Calculated properties

- FeNiTe, sheet: r2SCAN mean density of states in a window of roughly ±0.4 eV centred on E_F 0.612 states/eV per atom, DOS spin polarization near E_F -14.30 %, largest atomic spin magnetic moment 2.963 Bohr magnetons
- ordered Cs0.5Rb0.5NaSe (space group P4mm), lead substituting for sodium, 1 in 8: DD-r²SCANH (remark: doubtful) calculated maximum bandgap in the neighbourhood of the Fermi energy 1.877 eV
- antiperovskite Ti3AlC, vanadium substituting for titanium, 1 in 24: AM05 mean density of states in a window of roughly ±0.4 eV centred on E_F 0.723 states/eV per atom
- Ta-Rh compound TaRh (space group Pmma), (001) surface, 4.8 Å film: PBEsol work function 4.88 eV
- Mg-Ti-Au compound Mg2TiAu3 (space group P4/mmm), (110) surface, 8.9 Å film: MS-PBEl calculated bandgap energy 0.00 eV
- Ti-Ta-Pt compound Ti2TaPt3 (space group Imma): HISS mean density of states in a window of roughly ±0.4 eV centred on E_F 0.502 states/eV per atom
- Ti3CrPt12 (space group P4/mmm), neutral Pt vacancy (site 3 of 5), 32-atom cell, from the pure elements: r²SCAN+rVV10 defect formation energy 2.22 eV
- UPTe (space group I4/mmm), (100) surface, 4.0 Å film: HISS calculated bandgap energy 0.00 eV